First-principles data

When ScAl2N3 (P-6m2) (+1.5% uniaxial strain along [1-100], other dimensions held) is calculated with DSH, the computed E_g^dir is 3.939 eV.